We ran GGA-PBEsol on a (3 1 1) slab of L12 Ni3Pt [Pm-3m] (5.4 Å film) and found that its work function is 4.92 eV.

When Cs2BaCd2O4 [C2/m] is calculated with LDA (remark: without LO-TO splitting), the highest zone-center phonon is 499 cm⁻¹.